Crystal & Space group & Functional & Result \\
\hline
orthorhombic La$_2$SbS$_5$ & #55 & r2SCAN meta-GGA & S 3p PDOS per atom integrated over occupied states 4.6; occupied S 3p band center relative to the Fermi level -2.93 eV \\
tetragonal Ag$_9$In$_2$Bi & #123 & r2SCAN meta-GGA & Drude plasma energy ħΩ_p 6.47 eV; root-mean-square Fermi velocity 10.5 ×10⁵ m/s; electrical resistivity times electron MFP 12.9 ×10⁻¹⁶ Ω m²; ħω_p,min 5.67 eV; max. plasma freq. 6.83 eV; resistivity scaling figure of merit ρλ for the best axis 11.7 ×10⁻¹⁶ Ω m² \\
Zr5Ru6In & Immm & r2SCAN meta-GGA & average interband ε₂ between 800 and 2500 nm 26 \\
tetragonal Ti$_4$Pt$_5$Zn & #123 & r2SCAN meta-GGA & DOS(E$_F$) (with SOC) 0.46 per eV per atom; spin-orbit-corrected cohesive energy E$_{coh}$ 5.50 eV per atom \\